Calculated properties

Formula & Symmetry & Case & Functional & Remark & Result \\
\hline
hydroxylated monoclinic ZrO₂(-111) surface (4.5 bridging OH/nm²) & - & surface Zr atom (bonded to 6 O, and to Cl of the adsorbate; 1.2 Å below the adsorbate-free surface's top heavy atom) beside reacted SiH2Cl2 (split into SiH2 (on O) and 2 × Cl (on Zr)), coverage = 0.75/nm2 & r2SCAN+rVV10 & other products may be lower & smallest bond length d(Zr–O) 2.06 Å; max. Zr-O bond distance 2.49 Å; r(Zr_surf–Cl_ads) 2.60 Å \\
an As dangling bond (backed by one Al, one Ga and one In) near the interface of Al2O3 on As-terminated In0.5Ga0.5As(001) & - & 1.1 Å into the In0.5Ga0.5As from interface 1, the upper As-terminated (001) face of In0.5Ga0.5As against Al2O3 & HSE & one site in one model; one charge is only metastable; this method failed its lab check on Si and SiC & +1/0 trap level above the In₀.₅Ga₀.₅As valence band edge 0.56 eV; 0/-1 trap level above the In₀.₅Ga₀.₅As valence band edge 0.62 eV \\
amorphous WO₃, OH coverage 4.1 nm⁻² (native WOx model) & - & reaction [C4H9O3P]H* + Ru(EtCp)2 → [C4H9O3P]Ru(EtCp)* + EtCpH (Ru(EtCp)2 = bis(ethylcyclopentadienyl)ruthenium) at a full inhibitor layer of butylphosphonic acid (bound by BuPO3H2 + OH* → PC4H10O3* + H2O; 1.4 per nm²), in-plane cell area 1.46 nm², pressure of the gas 10 Pa & transition-state theory on optB88-vdW//r2SCAN+rVV10 & not checked against measurements; its electronic state is in doubt; may be too low, as electrons probably enter the slab's coarsely sampled conduction band; one patch of a glass that a learned potential made; with estimated vibrations & log10 of the rate constant from the adsorbed state in s⁻¹ at 250 °C -9.5 \\
elementary step SiHN(C(CH₃)(NCH₃))(CH₃)* → SiH* + Me-amd* on the (10-11) surface of ruthenium & - & Me-amd: N,N'-dimethylacetamidinate & r2SCAN+rVV10//rev-vdW-DF2 & the same calculation in rev-vdW-DF2 missed its lab check & activation energy from the adsorbed reactant 0.38 eV \\
α-cristobalite SiO2(101) with 4.9 single silanols per nm² & - & O atom (in C2H6AlO3; bonded to 2 O) of the adsorbed product of the step O-AlMe2* + O3 → O-AlMe(CH2-OOOH)* (earlier: AlMe3 monomer binds at O-H and loses Me as CH4), coverage 0.61 per nm² & r2SCAN on r2SCAN+rVV10 geometries & the product may have lower forms & ground-state Bader charge of O -0.05 e \\
isolated system of one neutral beryllium atom and one neutral selenium atom & - & state: lowest found, energy reference: free atoms & scalar-relativistic ωB97M-V & not checked against measurements & interaction potential at an internuclear distance of 0.1 Å 9497.6 eV; interaction potential at an internuclear distance of 0.125 Å 6586.4 eV; interaction potential at an internuclear distance of 0.15 Å 4763.1 eV; interaction potential at an internuclear distance of 0.2 Å 2712.1 eV; interaction potential at an internuclear distance of 0.25 Å 1694.0 eV; interaction potential at an internuclear distance of 0.3 Å 1142.0 eV \\
low-density amorphous structure of InGaZnO₄ at 5.24 grams per cubic centimetre & - & O atom (neighbours Zn at 1.98 Å (which has 4 O), Zn at 2.00 Å (5 O), In at 2.07 Å (5 O), In at 2.29 Å (4 O); 2.69 Å from the defect) at interstitial H (charge -1; as H on metal; nearest metals In at 1.8 Å, In at 2.9 Å, Zn at 3.3 Å, In at 3.4 Å and Zn at 3.5 Å) & HSE06 on r2SCAN geometries & such values missed their lab check; a learned potential made the glass; usually not the lowest form at this charge; the sign means little, as η is near 1 & ¹⁷O quadrupole coupling C_Q (eQV_zz/h) 2.88 MHz; asymmetry ηQ of the quadrupole coupling tensor 0.98 \\
Al-substituting Cu at the [001] symmetric tilt Σ5 (310) grain boundary in CsCl-type RuAl & - & 0.84 nm² per solute atom & r²SCAN & not checked against measurements & ΔW_sep per solute atom (Rice-Wang), as-cleaved solute site, negative for embrittlement 0.35 eV; change in work of separation per area, solute retained at the site exposed by cleavage 0.07 J m⁻²; ΔE_seg,surf vs substitutional site in bulk RuAl, as-cleaved solute position, negative if bound -0.48 eV \\
bare TiN(100) surface & - & reaction [C4H9S]* + ZrCl4 → Cl* + [C4H9S]ZrCl3* at a full inhibitor layer of butanethiol (bound by BuSH → C4H9S* + ½ H2; 5.6 per nm²), less one molecule per cell,, in-plane cell area 1.78 nm², pressure of the gas 10 Pa & transition-state theory on r2SCAN+rVV10 & not checked against measurements; from a constrained structure, not a true saddle; the reference layer relaxed to a lower form; with estimated vibrations & decadic logarithm of the reaction probability per incident molecule at 250 °C -12.5 \\
planar-constrained hexagonal h-AlN with 8.33% of the cations replaced by Zn and 8.33% by Si & - & wz (0001) in-plane lattice, ε∥ = +1%, 1 SQS, Al₄₀Zn₄Si₄N₄₈ & r2SCAN+rVV10 & - & mean net Bader charge of Al 2.53 e; mean net Bader charge of Zn 1.13 e; mean net Bader charge of Si 3.18 e; mean net Bader charge of N -2.46 e \\
hexagonal osmium (Os) & P6₃/mmc, hexagonal & suspended (11-20)-oriented film, 0.41 nm in thickness,, 3-atomic-layer-thick film & RPBE on rescaled r2SCAN geometries & this method missed its lab check on elements' work functions & Φ 4.60 eV \\
wurtzite-structure AlN containing 4.17 at.% zinc and 2.08 at.% vanadium relative to total cations & - & 0 GPa, Al₄₅Zn₂VN₄₈ quasirandom supercell, single configuration, one polar domain & HSE & not checked against measurements & e33 1.51 C/m²; e31 -0.57 C/m²; e15 -0.30 C/m²; substrate-clamped piezoelectric coefficient (e31,f) -1.03 C/m² \\
H2O adsorbed on Co/Si-terminated CoSi2(110) & - & - & r2SCAN+rVV10//rev-vdW-DF2 & the same calculation in rev-vdW-DF2 missed its lab check on binding energies & ΔG_ads (harmonic approximation, 200 °C, 10 Pa) 0.42 eV; ΔG_ads (harmonic approximation, 300 °C, 10 Pa) 0.62 eV; ΔG_ads (harmonic approximation, 400 °C, 10 Pa) 0.83 eV \\
superlattice built from repeated rutile TiO₂/SnO₂ (001) bilayers & - & 3 and 3 cation planes in turn, stress-free, space group Amm2, the ideal rutile cell's axes a ≤ b, single domain at 0 K and fixed strain & DFT-LDA & the same calculation in r2SCAN+rVV10 missed its lab check; the cell is polar, so this may be a frozen ferroelectric's response; undoped rutile TiO2 comes out much too soft & finite-field dielectric constant along the stacking direction between ±1 MV/cm 24.5; field-induced out-of-plane polarization at 1 MV/cm 2.08 μC/cm²; capacitive energy density with an electric field of 1 MV/cm across the layers 1.04 J/cm³ \\
4H-silicon carbide & P6₃mc, hexagonal & Co_Si center, Si_h site, net magnetic moment 4 μB when the charge is -1 and 3 μB when it is -2 & DD-r2SCAN & the spin is unsure; such barriers missed their lab check, and real ones can be far lower & classical barrier to electron trapping by the defect in charge state -1, from configuration-coordinate curves 1.52 eV; Marcus activation energy for electron capture by the defect in charge state -1 1.40 eV \\
amorphous Si3N4 with 4.3 NH2 and 4.3 NH per nm² & - & MoO2Cl2 adsorbed on a full inhibitor layer of butylamine (bound by BuNH2 → C4H11N*; 1.7 per nm²), 1.16 nm² cell & transition-state theory on r2SCAN+rVV10 & not checked against measurements; one patch of a glass that a learned potential made; the slab has a lower form; with estimated vibrations & activation energy for molecular desorption from the Arrhenius equation at 400 °C 1.75 eV; log10 of the pre-exponential for desorption of the adsorbed molecule without reaction, in s⁻¹, at 400 °C 16.9; log10 of the molecular desorption rate constant in s⁻¹ at 250 °C 0.1; log10 of the molecular desorption rate constant in s⁻¹ at 400 °C 3.9; log10 of the molecular desorption rate constant in s⁻¹ at 550 °C 6.2 \\